Relaxed structures from a DFT study of these cases:
- an O vacancy with added F near the interface of amorphous Al2O3 on monolayer WSe2
- an O vacancy near the interface of amorphous Al2O3 on monolayer WSe2

They can include metastable forms and reference structures, such as a clean host or a free molecule. Learned potentials proposed many of the starting structures, and made any amorphous part.

A periodic cell (Al64FH8O100Se32W16, charge -1), relaxed in r2SCAN+rVV10:
221
Lattice="13.1978 0 0 0 11.4296 0 0 0 19.3007" pbc="T T T"
Se 5.513 9.534 1.548
Se 0.582 0.94 1.617
Se 3.857 0.958 1.573
Se 7.167 0.971 1.571
Se 10.472 0.969 1.6
Se 2.204 3.809 1.58
Se 5.513 3.808 1.573
Se 8.809 3.83 1.602
Se 12.1 3.845 1.638
Se 0.55 6.673 1.582
Se 3.86 6.654 1.55
Se 7.17 6.664 1.56
Se 10.459 6.7 1.61
Se 2.21 9.529 1.567
Se 8.82 9.541 1.562
Se 12.111 9.544 1.58
W 5.513 0.006 3.231
W 8.807 0.009 3.241
W 3.861 2.862 3.246
W 2.215 5.717 3.236
W 5.512 5.719 3.23
W 0.563 8.577 3.24
W 3.871 8.56 3.211
W 7.158 8.577 3.215
W 12.119 0.005 3.265
W 0.571 2.865 3.27
W 7.16 2.868 3.253
W 10.452 2.873 3.272
W 8.807 5.732 3.26
W 12.107 5.743 3.275
W 10.462 8.6 3.253
W 2.231 11.426 3.255
Se 0.579 0.954 4.917
Se 3.877 0.957 4.917
Se 7.153 0.958 4.912
Se 10.452 0.955 4.922
Se 2.222 3.822 4.926
Se 5.507 3.823 4.913
Se 8.798 3.825 4.934
Se 12.111 3.827 4.94
Se 0.572 6.673 4.913
Se 3.866 6.666 4.894
Se 7.147 6.689 4.904
Se 10.453 6.703 4.927
Se 2.24 9.499 4.888
Se 5.508 9.521 4.884
Se 8.785 9.529 4.886
Se 12.12 9.534 4.923
H 1.496 8.308 7.213
H 1.656 11.297 7.24
H 9.655 6.365 7.471
O 12.252 0.582 7.686
O 7.264 8.889 7.682
H 7.512 7.946 7.827
O 9.793 10.187 7.754
O 1.427 10.546 7.808
O 1.391 2.081 7.867
O 9.553 5.499 7.872
O 1.423 7.706 7.968
Al 10.528 0.382 8.082
O 7.134 3.512 8.079
O 4.351 7.583 8.077
O 8.892 0.984 8.158
O 7.029 6.272 8.183
O 6.366 10.942 8.223
O 11.694 3.245 8.292
O 12.143 5.992 8.319
O 12.175 8.945 8.334
Al 8.065 10.519 8.295
O 4.285 1.88 8.414
Al 12.959 2.13 8.42
Al 5.537 9.203 8.437
O 4.576 4.715 8.48
Al 12.974 10.568 8.596
Al 8.016 4.962 8.701
Al 12.963 7.393 8.694
O 4.088 10.31 8.656
Al 5.518 3.173 8.797
Al 10.976 4.757 8.767
Al 5.452 6.364 8.806
Al 2.614 1.946 9.047
Al 8.145 2.313 9.031
Al 2.866 7.382 8.984
Al 5.139 0.404 9.075
Al 10.624 9.388 9.081
O 9.315 3.691 9.386
Al 2.434 10.263 9.388
O 6.512 1.77 9.652
O 2.356 5.866 9.744
O 11.345 11.005 9.666
O 6.003 8.225 9.839
O 9.779 8.132 9.858
Al 3.635 4.603 10.047
O 0.689 10.05 10.035
O 2.541 0.479 10.079
O 8.42 10.399 10.091
O 13.129 1.736 10.219
O 2.397 3.223 10.297
O 2.846 8.614 10.259
O 0.124 7.387 10.463
O 5.041 3.491 10.599
O 7.59 4.877 10.601
O 10.66 5.448 10.614
O 4.988 6.035 10.579
F 8.648 1.756 10.683
O 4.923 0.385 10.828
Al 1.067 5.959 11.031
Al 9.26 4.32 11.126
Al 8.48 8.86 11.094
Al 12.05 0.64 11.177
O 0.078 4.47 11.235
Al 10.693 7.207 11.258
Al 5.886 1.758 11.434
Al 0.924 2.838 11.401
Al 5.727 7.656 11.445
Al 13.194 9.134 11.387
Al 8.714 0.128 11.457
Al 5.993 4.761 11.536
Al 3.385 0.422 11.695
O 11.451 8.825 11.674
O 10.395 0.667 11.821
O 9.068 7.373 11.945
Al 2.938 8.464 12.033
O 10.486 3.361 12.06
Al 11.718 4.683 12.133
O 6.905 8.864 12.086
O 7.139 0.563 12.291
O 12.7 10.751 12.288
O 2.11 6.216 12.392
O 6.586 3.218 12.527
O 9.073 9.99 12.504
O 3.504 10.197 12.461
O 1.883 0.877 12.642
O 6.467 6.297 12.616
O 11.652 6.431 12.644
O 1.264 8.748 12.596
O 12.599 1.789 12.678
O 4.414 7.734 12.667
O 4.306 1.835 12.759
O 1.812 3.402 12.992
O 4.527 4.748 13.016
O 8.791 5.002 13.067
Al 8.129 6.629 13.138
Al 10.872 9.993 13.053
Al 10.665 1.857 13.234
Al 0.331 0.441 13.529
Al 2.672 5.083 13.65
Al 7.432 9.49 13.654
O 8.766 2.139 13.752
Al 5.199 3.167 13.842
Al 7.926 3.672 13.751
O 12.211 4.232 13.79
Al 5.041 6.422 13.797
Al 2.765 1.889 13.89
Al 7.482 0.96 13.961
Al 3.948 10.262 14.149
O 10.913 11.424 14.135
Al 0.495 3.491 14.295
Al 11.832 7.031 14.275
Al 1.184 8.934 14.321
O 7.969 7.902 14.371
O 11.004 8.645 14.36
O 5.589 9.857 14.634
O 7.915 10.864 14.694
O 6.156 1.754 14.828
O 6.592 4.252 14.781
O 3.584 6.157 14.82
O 0.527 10.51 14.773
O 3.392 0.385 14.875
O 0.992 1.842 14.873
O 3.688 3.151 14.911
O 1.417 4.871 14.948
O 2.874 9.026 14.912
O 11.019 2.277 14.983
O 0.229 7.602 14.976
Al 11.246 4.025 15.316
O 11.154 5.916 15.477
O 5.892 6.87 15.462
Al 10.699 0.616 15.775
O 9.501 4.15 15.975
Al 7.625 7.568 16.115
Al 10.601 8.903 16.105
O 12.829 3.594 16.218
Al 4.42 6.383 16.331
O 9.019 1.163 16.431
Al 5.787 10.087 16.401
Al 6.66 4.666 16.486
O 9.936 10.425 16.51
Al 8.262 10.905 16.465
Al 3.265 0.469 16.641
O 12.299 0.52 16.609
Al 6.121 1.727 16.608
Al 0.923 4.792 16.635
O 9.464 7.658 16.558
Al 0.235 10.555 16.591
Al 0.359 1.862 16.673
Al 3.658 3.432 16.667
Al 9.726 5.885 16.693
Al 3.045 8.911 16.72
Al 0.207 7.777 16.794
O 7.23 9.179 16.776
O 4.883 4.739 16.947
O 7.821 5.915 16.884
O 12.175 9.045 16.904
O 6.62 0.116 17.015
Al 9.008 2.789 17.017
O 4.102 10.331 17.003
O 1.566 0.48 17.101
O 4.382 1.835 17.118
O 1.364 9.136 17.088
O 7.183 3.063 17.182
O 2.046 3.573 17.272
O 3.789 7.545 17.378
O 0.446 6.225 17.456
O 10.567 5.452 18.182
H 11.481 5.759 18.237
O 10.248 2.83 18.259
O 12.852 2.227 18.404
H 11.846 2.379 18.355
H 10.445 3.79 18.418
H 0.024 2.971 18.9

A periodic cell (Al64FH8O100Se32W16, charge -1), relaxed in r2SCAN+rVV10:
221
Lattice="13.1978 0 0 0 11.4296 0 0 0 19.3007" pbc="T T T"
Se 3.987 1.216 1.529
Se 7.3 1.226 1.533
Se 2.331 4.059 1.535
Se 5.643 4.061 1.542
Se 0.674 6.92 1.545
Se 3.993 6.9 1.507
Se 7.302 6.911 1.531
Se 2.334 9.785 1.51
Se 5.645 9.789 1.499
Se 8.949 9.79 1.533
Se 12.23 9.793 1.538
Se 0.707 1.199 1.559
Se 10.597 1.213 1.572
Se 8.928 4.088 1.589
Se 12.223 4.088 1.587
Se 10.582 6.947 1.58
W 2.354 0.254 3.204
W 5.642 0.261 3.186
W 8.932 0.261 3.211
W 12.252 0.257 3.221
W 0.696 3.113 3.223
W 3.985 3.117 3.207
W 7.282 3.115 3.226
W 10.581 3.119 3.24
W 2.347 5.965 3.192
W 5.64 5.971 3.2
W 8.936 5.987 3.24
W 12.227 5.984 3.24
W 0.69 8.836 3.191
W 3.997 8.816 3.156
W 7.281 8.829 3.178
W 10.589 8.844 3.227
Se 3.99 6.928 4.847
Se 2.369 9.757 4.828
Se 5.624 9.777 4.833
Se 0.708 1.205 4.876
Se 4 1.207 4.869
Se 7.277 1.203 4.88
Se 10.587 1.197 4.89
Se 2.343 4.072 4.884
Se 5.628 4.074 4.882
Se 8.922 4.067 4.903
Se 12.241 4.069 4.904
Se 0.706 6.933 4.856
Se 7.27 6.945 4.876
Se 10.584 6.947 4.911
Se 8.907 9.78 4.853
Se 12.253 9.787 4.881
H 1.571 7.444 7.058
H 1.842 11.06 7.121
H 9.582 6.202 7.502
O 12.417 0.453 7.641
H 7.513 8.522 7.707
O 7.002 9.339 7.834
O 9.772 10.096 7.818
O 1.594 10.428 7.806
O 1.494 2.133 7.89
O 9.514 5.338 7.917
O 1.458 7.461 8.022
Al 10.711 0.233 8.078
O 9.18 0.966 8.208
O 6.925 5.979 8.168
O 4.311 7.407 8.195
O 11.748 3.118 8.297
O 7.03 3.259 8.281
O 12.113 5.884 8.295
O 12.226 8.793 8.29
O 4.327 1.834 8.434
Al 13.055 2.043 8.404
O 6.778 0.511 8.495
Al 13.094 10.399 8.53
Al 8.132 10.773 8.451
O 4.404 4.652 8.628
Al 5.395 8.83 8.583
O 4.346 10.235 8.64
Al 10.999 4.62 8.741
Al 12.982 7.24 8.711
Al 5.366 3.218 8.751
Al 7.995 4.769 8.757
Al 5.136 0.353 9.046
Al 8.103 2.043 9.025
Al 5.443 6.191 8.953
Al 2.644 1.919 9.117
Al 2.821 7.201 9.134
Al 10.673 9.244 9.063
O 9.295 3.454 9.333
Al 2.53 10.178 9.379
O 11.492 10.826 9.588
O 6.061 7.92 9.892
O 9.754 8.076 9.899
O 2.729 0.371 10.037
O 2.4 5.739 9.989
O 0.803 9.908 9.979
O 0.065 1.581 10.162
O 3 8.592 10.246
O 8.391 10.434 10.194
Al 3.679 4.501 10.355
O 2.522 3.067 10.488
O 0.214 7.272 10.454
O 5.358 3.273 10.593
O 10.628 5.29 10.589
O 7.814 1.709 10.744
O 7.7 4.813 10.706
O 5.038 5.823 10.699
O 5.097 0.565 10.772
Al 12.102 0.516 11.034
Al 9.281 4.048 10.993
O 0.038 4.292 11.244
Al 1.02 5.809 11.172
Al 8.549 8.924 11.212
Al 10.639 7.092 11.274
Al 0.06 9.027 11.345
O 10.437 0.816 11.456
Al 8.678 0.254 11.586
Al 6.178 1.699 11.603
Al 0.911 2.628 11.55
Al 6.115 4.64 11.639
Al 5.819 7.567 11.579
O 11.516 8.686 11.628
Al 3.495 0.539 11.705
O 9.071 7.374 12.039
Al 3.072 8.603 12.043
Al 11.687 4.572 12.146
O 6.911 8.899 12.104
O 10.317 3.36 12.22
O 12.722 10.661 12.175
O 1.814 0.896 12.55
O 1.373 8.725 12.548
O 9.196 10.069 12.514
O 3.629 10.287 12.457
O 6.92 0.338 12.642
O 12.596 1.744 12.562
O 1.939 6.048 12.586
O 11.66 6.314 12.605
O 6.503 6.25 12.712
O 4.412 7.659 12.672
O 4.205 1.829 12.823
O 6.655 3.192 12.781
O 4.473 4.641 12.953
Al 10.953 9.862 13.017
Al 10.78 1.739 13.096
O 1.719 3.342 13.112
F 8.985 1.292 13.175
Al 8.131 6.779 13.332
Al 0.191 0.356 13.546
Al 7.211 9.731 13.698
O 12.164 4.135 13.801
Al 2.581 4.96 13.795
O 8.731 5.231 13.758
Al 2.62 1.848 13.932
Al 5.032 6.282 13.871
Al 5.049 3.109 13.954
O 11.178 11.4 13.989
Al 7.718 3.921 14.139
Al 7.374 1.1 14.204
Al 3.915 10.337 14.2
Al 11.876 6.901 14.25
O 11.042 8.516 14.279
Al 1.215 8.836 14.291
Al 0.419 3.433 14.437
O 7.82 8.123 14.429
O 5.543 9.928 14.688
O 0.508 10.393 14.721
O 3.235 0.383 14.914
O 0.844 1.727 14.879
O 5.805 1.69 14.94
O 10.819 2.202 14.882
O 6.184 4.391 14.931
O 3.567 6.044 14.861
O 0.262 7.508 14.941
O 2.896 9.011 14.887
O 7.839 10.968 14.854
O 8.152 2.497 14.995
O 3.502 3.181 14.972
O 1.32 4.821 15.09
Al 11.148 3.969 15.298
O 11.191 5.891 15.519
O 5.784 6.965 15.536
Al 10.661 0.504 15.698
Al 10.575 8.764 16.001
O 9.578 4.172 16.15
Al 7.524 7.595 16.147
O 12.709 3.494 16.218
O 9.908 10.296 16.219
Al 4.329 6.391 16.39
O 9.383 7.601 16.508
Al 5.771 10.144 16.466
Al 0.175 10.46 16.538
O 12.215 0.385 16.551
Al 8.274 10.866 16.578
Al 3.142 0.464 16.688
Al 5.952 1.732 16.704
Al 8.807 2.687 16.717
Al 6.48 4.666 16.672
Al 9.681 5.863 16.722
Al 3.005 8.916 16.711
O 9.199 0.989 16.798
Al 0.175 1.756 16.826
Al 3.506 3.446 16.752
Al 0.769 4.707 16.753
Al 0.166 7.688 16.766
O 12.119 8.936 16.848
O 7.709 5.899 16.912
O 7.186 9.203 16.9
O 1.31 9.066 17.038
O 4.049 10.345 17.008
O 6.587 0.162 17.112
O 1.453 0.383 17.132
O 4.711 4.768 17.118
O 4.214 1.837 17.209
O 7.027 3.057 17.278
O 1.916 3.539 17.399
O 3.665 7.541 17.424
O 0.317 6.171 17.529
H 10.809 2.443 18.33
O 9.95 2.938 18.308
O 10.469 5.502 18.28
H 11.406 5.74 18.3
O 12.654 2.117 18.425
H 10.225 3.911 18.38
H 13.018 2.9 18.846

A periodic cell (Al64FH8O100Se32W16, charge -1), relaxed in r2SCAN+rVV10:
221
Lattice="13.1978 0 0 0 11.4296 0 0 0 19.3007" pbc="T T T"
Se 3.999 6.796 1.535
Se 7.311 6.804 1.535
Se 2.348 9.675 1.547
Se 5.649 9.678 1.522
Se 8.959 9.683 1.541
Se 0.723 1.087 1.6
Se 3.994 1.103 1.555
Se 7.307 1.114 1.551
Se 10.61 1.101 1.591
Se 5.651 3.95 1.555
Se 2.344 3.952 1.563
Se 8.944 3.973 1.59
Se 12.244 3.979 1.607
Se 0.696 6.817 1.563
Se 10.601 6.842 1.58
Se 12.252 9.687 1.56
W 2.368 0.14 3.239
W 5.651 0.149 3.209
W 12.259 0.145 3.249
W 8.943 0.15 3.223
W 3.998 3.006 3.229
W 7.297 3.009 3.236
W 2.356 5.858 3.221
W 5.655 5.862 3.21
W 8.951 5.878 3.236
W 12.246 5.884 3.247
W 0.704 8.723 3.221
W 4.009 8.708 3.19
W 7.295 8.719 3.189
W 10.603 8.738 3.231
W 0.711 3.008 3.252
W 10.592 3.011 3.25
Se 0.715 1.096 4.903
Se 4.016 1.098 4.898
Se 7.289 1.097 4.893
Se 10.589 1.094 4.906
Se 2.36 3.963 4.912
Se 5.646 3.967 4.893
Se 8.939 3.969 4.911
Se 12.249 3.971 4.916
Se 0.709 6.817 4.891
Se 4.009 6.814 4.874
Se 7.292 6.834 4.877
Se 10.597 6.842 4.906
Se 2.379 9.644 4.874
Se 5.648 9.664 4.86
Se 8.921 9.668 4.863
Se 12.257 9.673 4.905
H 1.69 8.085 7.158
H 1.693 11.358 7.324
H 9.705 6.594 7.611
O 7.31 8.841 7.633
O 12.287 0.559 7.706
O 9.611 5.66 7.818
H 7.579 7.908 7.77
O 9.848 10.125 7.789
O 1.49 10.563 7.844
O 1.445 2.025 7.887
O 7.121 3.526 8.014
O 1.561 7.697 8.033
Al 10.577 0.3 8.11
O 7.009 6.223 8.077
O 8.96 0.947 8.172
O 11.848 3.324 8.222
O 12.229 6.042 8.216
Al 8.103 10.477 8.244
O 6.394 10.884 8.165
O 4.487 7.573 8.268
O 4.301 1.801 8.407
Al 13.005 2.115 8.41
O 4.514 4.602 8.446
O 12.222 8.93 8.375
Al 5.67 9.136 8.534
Al 11.06 4.818 8.632
Al 8.091 4.983 8.573
Al 13.026 10.546 8.618
Al 5.528 3.09 8.718
Al 5.438 6.138 8.672
Al 13.061 7.401 8.69
O 4.176 10.229 8.769
Al 8.167 2.322 8.888
O 9.414 3.668 9.033
Al 5.192 0.339 9.082
Al 2.648 1.89 9.081
Al 2.952 7.362 9.12
Al 10.656 9.32 9.167
Al 2.482 10.24 9.429
O 6.575 1.683 9.508
O 11.366 10.972 9.684
O 9.664 8.071 9.773
O 2.467 5.828 9.858
O 6.426 8.356 10.003
O 8.344 10.426 10.027
O 2.588 0.445 10.124
Al 3.672 4.508 10.101
O 0.732 10.027 10.061
O 13.121 1.708 10.211
O 2.431 3.166 10.341
O 2.911 8.622 10.337
O 0.255 7.352 10.437
O 5.164 3.458 10.538
O 7.741 4.842 10.514
O 10.652 5.372 10.492
O 5.149 6.028 10.489
F 8.489 2.335 10.735
Al 9.341 4.018 10.81
O 4.975 0.469 10.851
Al 8.204 8.823 10.993
Al 1.088 5.904 11.069
Al 11.989 0.627 11.154
O 0.049 4.436 11.223
Al 10.495 7.142 11.182
Al 6.069 1.797 11.304
Al 13.19 9.054 11.346
Al 0.885 2.801 11.413
Al 6.159 4.76 11.441
Al 8.751 11.423 11.441
Al 5.757 7.629 11.473
O 11.443 8.704 11.509
O 10.276 0.868 11.616
Al 3.43 0.467 11.745
O 8.869 7.331 11.865
O 10.415 3.42 12.085
Al 11.669 4.689 12.104
Al 2.961 8.535 12.097
O 7.241 0.636 12.179
O 6.761 8.928 12.273
O 9.176 9.922 12.283
O 12.564 10.679 12.266
O 6.574 3.252 12.512
O 1.986 6.147 12.504
O 3.561 10.222 12.524
O 12.514 1.733 12.645
O 6.457 6.238 12.619
O 11.488 6.4 12.598
O 4.377 7.643 12.634
O 1.258 8.763 12.594
O 1.818 0.804 12.657
O 4.166 1.835 12.805
O 1.713 3.343 13.019
O 4.41 4.704 12.982
Al 10.831 9.87 12.973
Al 10.567 1.854 13.18
Al 8.103 6.663 13.228
Al 0.25 0.386 13.501
O 8.777 5.138 13.576
Al 2.604 5.016 13.706
O 8.701 2.175 13.778
Al 5.101 3.134 13.801
Al 7.867 3.721 13.811
O 12.154 4.239 13.785
Al 4.979 6.309 13.772
Al 7.449 0.957 13.896
Al 2.656 1.863 13.917
Al 7.018 9.389 13.91
O 10.736 11.4 13.986
Al 11.739 6.926 14.247
Al 3.823 10.283 14.245
Al 0.406 3.458 14.323
O 10.93 8.56 14.3
Al 1.085 8.871 14.317
O 7.875 7.923 14.452
O 7.766 10.825 14.621
O 6.069 1.666 14.763
O 6.427 4.164 14.803
O 3.529 6.12 14.834
O 5.417 9.774 14.806
O 0.405 10.445 14.752
O 3.269 0.381 14.947
O 0.867 1.784 14.873
O 10.968 2.227 14.93
O 3.592 3.147 14.925
O 0.134 7.528 14.947
O 2.763 9.007 14.934
O 1.351 4.804 15.004
Al 11.15 3.98 15.3
O 11.095 5.864 15.515
O 5.849 6.791 15.457
Al 10.57 0.546 15.659
Al 10.485 8.817 16.04
O 9.469 4.06 16.065
O 12.736 3.533 16.23
Al 7.551 7.486 16.171
Al 4.368 6.363 16.334
O 8.923 1.1 16.383
O 9.807 10.348 16.369
Al 8.141 10.856 16.401
O 12.139 0.421 16.541
Al 6.01 1.67 16.544
Al 6.557 4.608 16.497
Al 0.165 1.769 16.643
O 9.38 7.577 16.577
Al 5.638 10.014 16.587
Al 0.093 10.473 16.569
Al 3.117 0.468 16.708
Al 3.574 3.424 16.685
Al 0.837 4.725 16.682
Al 9.651 5.799 16.722
Al 2.922 8.886 16.745
Al 0.077 7.697 16.768
O 7.126 9.12 16.808
O 7.739 5.829 16.925
O 12.049 8.975 16.86
O 6.517 0.068 17.017
Al 8.901 2.703 17.04
O 4.796 4.725 16.989
O 1.401 0.426 17.112
O 4.286 1.809 17.119
O 1.232 9.06 17.084
O 3.941 10.328 17.096
O 7.079 2.985 17.159
O 1.99 3.57 17.347
O 3.801 7.582 17.362
O 0.345 6.172 17.472
O 10.473 5.386 18.235
H 11.639 2.265 18.342
O 10.102 2.729 18.322
H 11.39 5.684 18.282
O 12.652 2.105 18.382
H 10.313 3.69 18.457
H 13.016 2.852 18.878

A periodic cell (Al64FH8O100Se32W16, charge -1), relaxed in r2SCAN+rVV10:
221
Lattice="13.1978 0 0 0 11.4296 0 0 0 19.3007" pbc="T T T"
Se 3.806 6.655 1.547
Se 5.46 9.536 1.545
Se 0.529 0.94 1.614
Se 3.805 0.959 1.57
Se 7.114 0.972 1.568
Se 10.419 0.97 1.596
Se 2.151 3.81 1.577
Se 5.459 3.809 1.57
Se 8.757 3.83 1.596
Se 12.048 3.845 1.632
Se 0.497 6.674 1.577
Se 7.116 6.666 1.557
Se 10.404 6.702 1.605
Se 2.158 9.53 1.563
Se 8.766 9.543 1.558
Se 12.058 9.545 1.575
W 5.46 0.008 3.229
W 8.755 0.012 3.238
W 3.808 2.863 3.243
W 7.108 2.87 3.249
W 2.161 5.719 3.232
W 5.458 5.721 3.226
W 0.509 8.578 3.235
W 3.819 8.561 3.208
W 7.106 8.579 3.213
W 10.409 8.602 3.248
W 12.067 0.006 3.26
W 0.518 2.866 3.265
W 10.4 2.874 3.267
W 8.754 5.734 3.255
W 12.053 5.744 3.269
W 2.178 11.427 3.252
Se 0.527 0.955 4.912
Se 3.823 0.959 4.915
Se 7.1 0.96 4.909
Se 10.401 0.957 4.918
Se 2.168 3.824 4.922
Se 5.455 3.824 4.91
Se 8.745 3.827 4.929
Se 12.058 3.829 4.935
Se 0.518 6.674 4.909
Se 3.812 6.667 4.891
Se 7.094 6.69 4.9
Se 10.4 6.705 4.921
Se 2.186 9.499 4.883
Se 5.455 9.523 4.882
Se 8.733 9.532 4.883
Se 12.067 9.535 4.918
H 1.506 8.298 7.202
H 1.665 11.301 7.241
H 9.663 6.357 7.462
O 12.258 0.581 7.683
O 7.27 8.885 7.679
O 9.8 10.183 7.749
H 7.518 7.942 7.824
O 1.435 10.549 7.807
O 1.4 2.075 7.864
O 9.562 5.493 7.869
O 1.432 7.702 7.962
Al 10.534 0.379 8.078
O 7.143 3.509 8.076
O 4.36 7.58 8.073
O 8.899 0.98 8.156
O 7.039 6.27 8.181
O 6.374 10.939 8.221
O 11.706 3.246 8.29
O 12.15 5.992 8.315
O 12.185 8.944 8.329
Al 8.072 10.515 8.293
O 4.294 1.878 8.412
Al 12.968 2.128 8.417
Al 5.544 9.2 8.434
O 4.586 4.713 8.477
Al 12.982 10.567 8.593
Al 8.025 4.959 8.698
Al 12.973 7.393 8.689
O 4.096 10.308 8.654
Al 5.527 3.171 8.795
Al 10.986 4.756 8.764
Al 5.463 6.364 8.804
Al 2.623 1.943 9.044
Al 8.154 2.311 9.029
Al 2.876 7.38 8.979
Al 5.147 0.401 9.073
Al 10.633 9.385 9.075
O 9.324 3.688 9.384
Al 2.442 10.261 9.386
O 6.521 1.767 9.65
O 2.365 5.864 9.74
O 11.353 11.002 9.662
O 6.01 8.222 9.836
O 9.79 8.13 9.856
Al 3.644 4.601 10.043
O 0.697 10.049 10.033
O 2.55 0.477 10.077
O 8.429 10.396 10.088
O 13.139 1.734 10.216
O 2.406 3.221 10.293
O 2.853 8.611 10.256
O 0.133 7.386 10.459
O 5.051 3.489 10.597
O 7.6 4.875 10.599
O 10.67 5.446 10.611
O 4.998 6.033 10.577
F 8.659 1.753 10.68
O 4.933 0.382 10.826
Al 1.077 5.958 11.027
Al 9.27 4.318 11.123
Al 8.492 8.858 11.092
Al 12.06 0.638 11.174
O 0.089 4.469 11.232
Al 10.704 7.206 11.255
Al 5.895 1.756 11.432
Al 0.934 2.836 11.398
Al 5.738 7.655 11.443
Al 0.005 9.133 11.384
Al 8.725 0.125 11.454
Al 6.003 4.759 11.534
Al 3.394 0.419 11.693
O 11.461 8.824 11.672
O 10.405 0.665 11.819
O 9.08 7.372 11.943
Al 2.947 8.458 12.03
O 10.496 3.359 12.057
Al 11.728 4.682 12.129
O 6.917 8.863 12.083
O 7.149 0.561 12.288
O 12.71 10.75 12.286
O 2.123 6.219 12.387
O 6.597 3.216 12.524
O 9.084 9.989 12.502
O 3.512 10.194 12.458
O 1.894 0.876 12.639
O 6.478 6.296 12.613
O 11.664 6.43 12.641
O 1.273 8.747 12.593
O 12.61 1.788 12.674
O 4.426 7.733 12.665
O 4.317 1.833 12.756
O 1.824 3.402 12.988
O 4.538 4.747 13.013
Al 10.883 9.993 13.05
O 8.802 5 13.064
Al 8.14 6.628 13.136
Al 10.675 1.857 13.231
Al 0.342 0.441 13.526
Al 2.683 5.084 13.645
O 8.777 2.138 13.749
Al 7.936 3.671 13.748
Al 7.444 9.49 13.65
Al 5.209 3.165 13.839
O 12.222 4.231 13.785
Al 5.053 6.42 13.795
Al 2.776 1.888 13.887
Al 7.493 0.958 13.958
Al 3.959 10.26 14.145
O 10.925 11.425 14.134
Al 0.506 3.492 14.291
Al 11.844 7.032 14.272
Al 1.194 8.935 14.319
O 7.98 7.901 14.368
O 11.016 8.646 14.358
O 5.601 9.856 14.631
O 7.927 10.864 14.692
O 6.167 1.754 14.826
O 6.603 4.252 14.778
O 3.596 6.156 14.817
O 0.538 10.511 14.771
O 3.403 0.384 14.872
O 1.004 1.842 14.87
O 3.699 3.15 14.908
O 1.428 4.873 14.942
O 2.884 9.025 14.91
O 11.03 2.278 14.98
O 0.24 7.603 14.973
Al 11.257 4.026 15.312
O 11.165 5.916 15.473
O 5.904 6.869 15.46
Al 10.711 0.617 15.773
O 9.514 4.15 15.973
Al 7.637 7.568 16.112
Al 10.613 8.904 16.103
O 12.841 3.596 16.212
Al 4.431 6.383 16.328
O 9.031 1.164 16.43
Al 5.798 10.087 16.397
Al 6.671 4.667 16.482
O 9.948 10.426 16.508
Al 8.274 10.906 16.463
Al 3.276 0.469 16.638
O 12.311 0.523 16.608
Al 6.133 1.727 16.605
Al 0.935 4.794 16.63
O 9.476 7.659 16.555
Al 0.246 10.557 16.59
Al 0.372 1.865 16.671
Al 3.669 3.432 16.663
Al 9.739 5.886 16.69
Al 3.057 8.911 16.717
Al 0.219 7.778 16.792
O 7.242 9.179 16.773
O 4.893 4.738 16.944
O 7.833 5.915 16.881
O 12.187 9.046 16.902
O 6.632 0.116 17.011
Al 9.019 2.79 17.015
O 4.114 10.331 17
O 1.578 0.482 17.099
O 4.393 1.834 17.116
O 1.376 9.138 17.085
O 7.193 3.064 17.178
O 2.057 3.573 17.267
O 3.8 7.546 17.375
O 0.459 6.226 17.452
O 10.581 5.455 18.179
H 11.495 5.762 18.234
O 10.255 2.834 18.26
O 12.862 2.238 18.399
H 11.857 2.389 18.352
H 10.452 3.793 18.419
H 0.035 2.982 18.894
